Simulation summary

With PBE+D3, we obtain for a (110)-oriented surface of Mg1 O2 Zn1 (space group P4/mmm) (4.2 Å thick film) a VBM depth below vacuum of 4.55 eV.